Calculated properties

CoCrRuO6 (P42nm) was studied in r2SCAN+U, where its principal component of the electric field gradient at the cobalt site equals -3.09 ×10²¹ V/m², its quadrupole asymmetry parameter for cobalt equals 0.05, its magnitude of e²qQ/h at the Co site equals 31.4 MHz, its highest NQR transition frequency for Co equals 6.73 MHz, its principal component of the electric field gradient at the chromium site equals -4.84 ×10²¹ V/m² and its quadrupole asymmetry parameter for chromium equals 0.76.

Ba3AlS5 (I4/mcm) was studied in r2SCAN+rVV10, where its principal component of the electric field gradient at the aluminum site equals -0.65 ×10²¹ V/m², its quadrupole asymmetry parameter for aluminum equals 0.00, its magnitude of e²qQ/h at the Al site equals 2.30 MHz and its highest NQR transition frequency for Al equals 0.691 MHz.

TiTaRh2 (P4/mmm) was studied in r²SCAN, where its principal component of the electric field gradient at the titanium site equals 1.40 ×10²¹ V/m², its quadrupole asymmetry parameter for titanium equals 0.00, its magnitude of e²qQ/h at the Ti site equals 8.38 MHz, its highest NQR transition frequency for Ti equals 1.80 MHz, its principal component of the electric field gradient at the tantalum site equals -4.44 ×10²¹ V/m² and its quadrupole asymmetry parameter for tantalum equals 0.00.

Within r2SCAN+rVV10, rhombohedral Y4PSe2 (R-3m) is found to have a principal component of the electric field gradient at the phosphorus site of 0.72 ×10²¹ V/m², a quadrupole asymmetry parameter for phosphorus of 0.00, a principal component of the electric field gradient at the selenium site of 0.70 ×10²¹ V/m² and a quadrupole asymmetry parameter for selenium of 0.00.

Na2Sc2NpS6 (C2/m) was studied in r²SCAN, where its principal component of the electric field gradient at the sodium site equals -0.27 ×10²¹ V/m², its quadrupole asymmetry parameter for sodium equals 0.15, its magnitude of e²qQ/h at the Na site equals 0.680 MHz, its highest NQR transition frequency for Na equals 0.341 MHz, its principal component of the electric field gradient at the scandium site equals 0.61 ×10²¹ V/m² and its quadrupole asymmetry parameter for scandium equals 0.42.

orthorhombic Rb2ZrS4 (Pbca) was studied in r2SCAN+rVV10, where its principal component of the electric field gradient at the zirconium site equals 6.37 ×10²¹ V/m², its quadrupole asymmetry parameter for zirconium equals 0.70, its magnitude of e²qQ/h at the Zr site equals 27.1 MHz and its highest NQR transition frequency for Zr equals 7.54 MHz.

BiSn2Te3 (Immm) was studied in r2SCAN+rVV10, where its principal component of the electric field gradient at the bismuth site equals -20.5 ×10²¹ V/m², its quadrupole asymmetry parameter for bismuth equals 0.58, its magnitude of e²qQ/h at the Bi site equals 209 MHz, its highest NQR transition frequency for Bi equals 33.9 MHz, its principal component of the electric field gradient at the tin site equals 2.82 ×10²¹ V/m² and its quadrupole asymmetry parameter for tin equals 0.04.

CaIrO3 (Cmcm) was studied in r²SCAN, where its principal component of the electric field gradient at the calcium site equals 0.86 ×10²¹ V/m², its quadrupole asymmetry parameter for calcium equals 0.01, its magnitude of e²qQ/h at the Ca site equals 0.851 MHz and its highest NQR transition frequency for Ca equals 0.182 MHz.

Within r²SCAN, orthorhombic Mg3NiIr2 (Cmmm) is found to have a principal component of the electric field gradient at the nickel site of 1.17 ×10²¹ V/m², a quadrupole asymmetry parameter for nickel of 0.42, a magnitude of e²qQ/h at the Ni site of 4.58 MHz and a highest NQR transition frequency for Ni of 2.35 MHz.

Within r²SCAN, HfTiAg2Ge4 (P4mm) is found to have a principal component of the electric field gradient at the hafnium site of 6.25 ×10²¹ V/m², a quadrupole asymmetry parameter for hafnium of 0.00, a magnitude of e²qQ/h at the Hf site of 509 MHz, a highest NQR transition frequency for Hf of 109 MHz, a principal component of the electric field gradient at the titanium site of -0.52 ×10²¹ V/m² and a quadrupole asymmetry parameter for titanium of 0.00.

Within r2SCAN+rVV10, monoclinic Ga2ZrBr4Cl2 (C2/m) is found to have a principal component of the electric field gradient at the chlorine site of 6.59 ×10²¹ V/m², a quadrupole asymmetry parameter for chlorine of 0.25, a magnitude of e²qQ/h at the Cl site of 13.0 MHz and a highest NQR transition frequency for Cl of 6.58 MHz.

Within r²SCAN, orthorhombic CdBeSe2 (Pmn21) is found to have a principal component of the electric field gradient at the cadmium site of -3.12 ×10²¹ V/m², a quadrupole asymmetry parameter for cadmium of 0.15, a principal component of the electric field gradient at the beryllium site of -0.099 ×10²¹ V/m², a quadrupole asymmetry parameter for beryllium of 0.32, a magnitude of e²qQ/h at the Be site of 0.126 MHz and a highest NQR transition frequency for Be of 0.064 MHz.

Within r2SCAN+rVV10, monoclinic SrMg2Bi2 (C2/m) is found to have a principal component of the electric field gradient at the strontium site of 4.53 ×10²¹ V/m², a quadrupole asymmetry parameter for strontium of 0.72, a magnitude of e²qQ/h at the Sr site of 33.4 MHz, a highest NQR transition frequency for Sr of 5.33 MHz, a principal component of the electric field gradient at the magnesium site of -0.38 ×10²¹ V/m² and a quadrupole asymmetry parameter for magnesium of 0.23.

HfZrAl2 (P4/mmm) was studied in r²SCAN, where its principal component of the electric field gradient at the hafnium site equals 9.66 ×10²¹ V/m², its quadrupole asymmetry parameter for hafnium equals 0.00, its magnitude of e²qQ/h at the Hf site equals 787 MHz, its highest NQR transition frequency for Hf equals 169 MHz, its principal component of the electric field gradient at the zirconium site equals 3.47 ×10²¹ V/m² and its quadrupole asymmetry parameter for zirconium equals 0.00.

Ba3In2P4 (Pnnm) was studied in r2SCAN+rVV10, where its principal component of the electric field gradient at the indium site equals -4.11 ×10²¹ V/m², its quadrupole asymmetry parameter for indium equals 0.41, its magnitude of e²qQ/h at the In site equals 76.7 MHz and its highest NQR transition frequency for In equals 12.6 MHz.

rhombohedral ZrTa2Co9 (R-3m) was studied in r²SCAN, where its principal component of the electric field gradient at the zirconium site equals 6.73 ×10²¹ V/m², its quadrupole asymmetry parameter for zirconium equals 0.00, its magnitude of e²qQ/h at the Zr site equals 28.7 MHz, its highest NQR transition frequency for Zr equals 8.60 MHz, its principal component of the electric field gradient at the tantalum site equals 14.1 ×10²¹ V/m² and its quadrupole asymmetry parameter for tantalum equals 0.00.

Y3ZnGa12 (P4/mmm) was studied in r²SCAN, where its principal component of the electric field gradient at the zinc site equals 0.64 ×10²¹ V/m², its quadrupole asymmetry parameter for zinc equals 0.00, its magnitude of e²qQ/h at the Zn site equals 1.89 MHz and its highest NQR transition frequency for Zn equals 0.568 MHz.

Within r²SCAN, Pt4Zn (I4/m) is found to have a principal component of the electric field gradient at the zinc site of 0.74 ×10²¹ V/m², a quadrupole asymmetry parameter for zinc of 0.00, a magnitude of e²qQ/h at the Zn site of 2.19 MHz and a highest NQR transition frequency for Zn of 0.656 MHz.

Within r2SCAN+rVV10, trigonal CsPbAsCl6 (P312) is found to have a principal component of the electric field gradient at the cesium site of -4.07 ×10²¹ V/m², a quadrupole asymmetry parameter for cesium of 0.00, a magnitude of e²qQ/h at the Cs site of 0.338 MHz, a highest NQR transition frequency for Cs of 0.072 MHz, a principal component of the electric field gradient at the lead site of 6.76 ×10²¹ V/m² and a quadrupole asymmetry parameter for lead of 0.00.

Within r²SCAN, LiCuF5 (C2/c) is found to have a principal component of the electric field gradient at the lithium site of -0.029 ×10²¹ V/m², a quadrupole asymmetry parameter for lithium of 0.72, a magnitude of e²qQ/h at the Li site of 0.028 MHz, a highest NQR transition frequency for Li of 0.015 MHz, a principal component of the electric field gradient at the copper site of -7.96 ×10²¹ V/m² and a quadrupole asymmetry parameter for copper of 0.03.

Within r²SCAN, tetragonal Sr2NF (I41/amd) is found to have a principal component of the electric field gradient at the strontium site of -13.9 ×10²¹ V/m², a quadrupole asymmetry parameter for strontium of 0.62, a magnitude of e²qQ/h at the Sr site of 102 MHz, a highest NQR transition frequency for Sr of 16.5 MHz, a principal component of the electric field gradient at the nitrogen site of -1.04 ×10²¹ V/m² and a quadrupole asymmetry parameter for nitrogen of 0.00.

AgInW2O8 (P2/c) was studied in r²SCAN, where its principal component of the electric field gradient at the silver site equals -3.78 ×10²¹ V/m², its quadrupole asymmetry parameter for silver equals 0.05, its principal component of the electric field gradient at the indium site equals 5.19 ×10²¹ V/m², its quadrupole asymmetry parameter for indium equals 0.96, its magnitude of e²qQ/h at the In site equals 96.9 MHz and its highest NQR transition frequency for In equals 14.9 MHz.

Within r²SCAN, monoclinic La2Zn2Ge (C2/m) is found to have a principal component of the electric field gradient at the germanium site of -3.69 ×10²¹ V/m², a quadrupole asymmetry parameter for germanium of 0.89, a magnitude of e²qQ/h at the Ge site of 17.5 MHz and a highest NQR transition frequency for Ge of 2.72 MHz.

Within r²SCAN, tetragonal BaPdPtSn2 (P4/nmm) is found to have a principal component of the electric field gradient at the barium site of 2.33 ×10²¹ V/m², a quadrupole asymmetry parameter for barium of 0.00, a magnitude of e²qQ/h at the Ba site of 13.3 MHz, a highest NQR transition frequency for Ba of 6.65 MHz, a principal component of the electric field gradient at the palladium site of 7.55 ×10²¹ V/m² and a quadrupole asymmetry parameter for palladium of 0.00.

orthorhombic SrNdCuS3 (Pnma) was studied in r²SCAN, where its principal component of the electric field gradient at the strontium site equals -1.47 ×10²¹ V/m², its quadrupole asymmetry parameter for strontium equals 0.54, its magnitude of e²qQ/h at the Sr site equals 10.9 MHz, its highest NQR transition frequency for Sr equals 1.77 MHz, its principal component of the electric field gradient at the copper site equals -0.88 ×10²¹ V/m² and its quadrupole asymmetry parameter for copper equals 0.25.

Within r²SCAN, Gd3NSe3 (Pnma) is found to have a principal component of the electric field gradient at the nitrogen site of -1.09 ×10²¹ V/m², a quadrupole asymmetry parameter for nitrogen of 0.27, a magnitude of e²qQ/h at the N site of 0.539 MHz and a highest NQR transition frequency for N of 0.441 MHz.

orthorhombic ScV5Ru6 (Cmmm) was studied in r²SCAN, where its principal component of the electric field gradient at the scandium site equals 0.31 ×10²¹ V/m², its quadrupole asymmetry parameter for scandium equals 0.87, its magnitude of e²qQ/h at the Sc site equals 1.66 MHz and its highest NQR transition frequency for Sc equals 0.327 MHz.

Within r²SCAN, orthorhombic TlAgCd2F8 (Pmmm) is found to have a principal component of the electric field gradient at the thallium site of 15.3 ×10²¹ V/m², a quadrupole asymmetry parameter for thallium of 0.16, a principal component of the electric field gradient at the silver site of -2.24 ×10²¹ V/m², a quadrupole asymmetry parameter for silver of 0.55, a principal component of the electric field gradient at the cadmium site of -2.97 ×10²¹ V/m² and a quadrupole asymmetry parameter for cadmium of 0.71.

SrCuF4 (I4/mcm) was studied in r²SCAN, where its principal component of the electric field gradient at the strontium site equals 3.07 ×10²¹ V/m², its quadrupole asymmetry parameter for strontium equals 0.00, its magnitude of e²qQ/h at the Sr site equals 22.7 MHz, its highest NQR transition frequency for Sr equals 3.78 MHz, its principal component of the electric field gradient at the copper site equals -12.9 ×10²¹ V/m² and its quadrupole asymmetry parameter for copper equals 0.04.

Within r2SCAN+rVV10, triclinic Zn(HF)2(AsF6)2 (P-1) is found to have a principal component of the electric field gradient at the zinc site of -2.36 ×10²¹ V/m², a quadrupole asymmetry parameter for zinc of 0.62, a magnitude of e²qQ/h at the Zn site of 6.98 MHz, a highest NQR transition frequency for Zn of 1.97 MHz, a principal component of the electric field gradient at the arsenic site of 2.92 ×10²¹ V/m² and a quadrupole asymmetry parameter for arsenic of 0.62.

Within r²SCAN, Zr8Fe3Cu (C222) is found to have a principal component of the electric field gradient at the copper site of -1.22 ×10²¹ V/m², a quadrupole asymmetry parameter for copper of 0.38, a magnitude of e²qQ/h at the Cu site of 6.48 MHz and a highest NQR transition frequency for Cu of 3.31 MHz.

Within r²SCAN, orthorhombic Sc2FeCo2 (Immm) is found to have a principal component of the electric field gradient at the cobalt site of 4.49 ×10²¹ V/m², a quadrupole asymmetry parameter for cobalt of 0.10, a magnitude of e²qQ/h at the Co site of 45.6 MHz and a highest NQR transition frequency for Co of 9.76 MHz.